At the r2SCAN on r2SCAN+rVV10 geometries level, a free-standing (011) film of 8 cation layers cut from monoclinic (P21/c) HfO2 (with 2 × (O replaced by 2 F) on each face per 37 Å² cell) (remark: not checked against measurements) shows a surface energy (mean of both faces, relative to the crystal and free HF and H2O at 0 K) of -0.51 J/m², an energy relative to the bulk monoclinic (P21/c) phase and free HF and H2O at 0 K of -147.3 meV per cation, an energy change from the bare film (per O replaced by 2 F, taking up HF and giving off H2O, negative if favorable) of -2.627 eV and a magnitude of the difference between its faces' vacuum levels of 0.00 eV. At the one-shot HSE06 on r2SCAN+rVV10 orbitals and geometries level, a slab model of the orthorhombic Pca21 ZrO<sub>2</sub> (111) surface (free-standing, 3 cation layers) (polar direction c, 46 Å² surface cell with 1 F⁻ attached to the positive face and 1 O exchanged for F on the negative face) (remark: not checked against measurements) shows a surface energy (mean of both faces, relative to the crystal and free HF and H2O at 0 K) of 0.73 J/m², an energy relative to the bulk monoclinic (P21/c) phase and free HF and H2O at 0 K of 409.4 meV per cation, an energy of the crystal that it was cut from relative to the bulk monoclinic (P21/c) phase of 62.4 meV per cation, an energy change from the bare film (per pair of charges put on the faces, taking up HF and giving off H2O, negative if favorable) of -2.648 eV and a change in ionisation energy from the bare film (from the bulk band edge, mean of both faces) of 0.12 eV. According to r2SCAN on r2SCAN+rVV10 geometries, a slab model of the orthorhombic Pca21 Hf<sub>0.5</sub>Zr<sub>0.5</sub>O<sub>2</sub> (011) surface (free-standing, 8 cation layers) (polar axis c, Hf and Zr in alternate planes, at +1.5% biaxial strain, with 1 × (OH⁻ added on the positive face and H⁺ added on the negative face) per 39 Å² cell) (remark: not checked against measurements) has a surface energy (mean of both faces, relative to the equally strained crystal and free H2O at 0 K) of 1.21 J/m², an energy relative to the bulk monoclinic (P21/c) phase without strain and free H2O at 0 K of 430.2 meV per cation and an energy of the equally strained crystal that it was cut from relative to the bulk monoclinic (P21/c) phase without strain of 65.7 meV per cation. According to LDA on r2SCAN+rVV10 geometries, a (100)-oriented freestanding β-Ga<sub>2</sub>O<sub>3</sub> (C2/m) film 6 cation layers thick (Miller indices referred to a 12.2 × 3.0 × 5.8 Å cell, under +2% biaxial strain, clean surfaces) (remark: not checked against measurements) has a surface energy (mean of both faces, relative to the equally strained crystal) of 0.86 J/m², an energy relative to the bulk β (C2/m) phase without strain of 193.3 meV per cation, an energy of the equally strained crystal that it was cut from relative to the bulk β (C2/m) phase without strain of 28.5 meV per cation and a magnitude of the difference between its faces' vacuum levels of 0.00 eV. According to r2SCAN+rVV10, a free-standing (001) film of 8 cation layers cut from anatase (I41/amd) TiO2 (bare) (remark: not checked against measurements) has a surface energy (mean of both faces) of 1.36 J/m² and a magnitude of the difference between its faces' vacuum levels of 0.00 eV.